Na4SSe (Amm2), on the lattice of Ag4SSe by GGA-PBE → calculated minimum direct band gap 1.753 eV
ordered Ge₀.₇₅Sn₀.₂₅ (R3m, #160) by r²SCAN → N(E) within ~0.2 eV of E_F 0.035 states/eV per atom
CuPt-ordered Ga₀.₅Al₀.₅As, under uniaxial strain of -1.5% in the [0001] direction by GGA-PBE (remark: without LO-TO splitting) → highest-frequency Γ mode without LO–TO splitting 359 cm^-1
TiSiO₄ (P6̄m2, #187), under uniaxial strain of +1% in the [112̄0] direction by GGA-PBE (remark: without LO-TO splitting) → highest-frequency Γ mode without LO–TO splitting 1164 cm^-1
Mg₃Gd₈Co (P6₃mc, #186) by PBE+U → average volume per atom 28.9 Å³ per atom
Y₄P₃F₃ (P2/m, #10) by SevenNet-0 (machine-learned potential) → bulk modulus K 72 GPa
K₃TaNb₂O₉ (Cmmm, #65), +1.6% (001) biaxial strain, out-of-plane dimension fixed by GGA-PBEsol → calculated E_g 1.58 eV
SnPbSi14 (P-42m) by GFN1-xTB (tight binding) → Hill shear modulus 36.29 GPa, modulus of elasticity (Hill average) 94.29 GPa, elastic tensor component C11 114.3 GPa, elastic tensor component C12 60.25 GPa, elastic tensor component C13 60.10 GPa, elastic tensor component C33 114.7 GPa
ordered Sb₀.₅P₁.₅Ga (Imm2, #44), at 8 gigapascals by GGA-PBEsol → N(E) within ~0.2 eV of E_F 0.375 states/eV per atom
Ti₆TaVC₄ (Cm, #8) by GGA-PBE → average volume per atom 13.1 Å³ per atom
Fe6CoPt (P4/mmm), -3% uniaxial strain along [110] by GGA-PBE → lattice constant a 4.070 Å, lattice parameter c 5.905 Å, crystallographic density D_x 10.01 g/cm^3, nearest-neighbor distance averaged over all atoms 2.492 Å, minimum first-shell coordination distance d_min of Co 2.468 Å, first-shell Co bond distance (max.) 2.468 Å
MoSeS (P-6m2), +1.5% biaxial strain in the (0001) plane, other dimensions held by LDA → hole effective mass (harmonic mean over directions) 0.756 mₑ
In₅AlP₆ (P4̄m2, #115), under uniaxial strain of +2.4% in the [001] direction by WC → electron band mass 0.06 mₑ
TaMn₃Zn₄ (Cmmm, #65) by GGA-PBE → net magnetic moment μ 0.98 μ_B/atom
Ca₄ZnO₅ (I4/mmm, #139), under uniaxial strain of +1.6% in the [001] direction by PET-OMat-S (machine-learned potential) → strain energy 1.678 meV per atom, uniaxial tensile stress (negative in compression) 2.443 GPa
Mg₃Cd₃S₅Se (P3m1, #156) by HSE06@PBE → calculated minimum direct band gap 2.074 eV